Calculated properties

B at the Σ3 (111)[1-10] symmetric tilt grain boundary in fcc Cu (most stable interstitial site, one solute atom per 0.66 nm²) was studied in r2SCAN meta-GGA (remark: this method missed its lab check), where its segregation energy relative to an interstitial site in bulk Cu (negative = favorable segregation) equals 0.01 eV.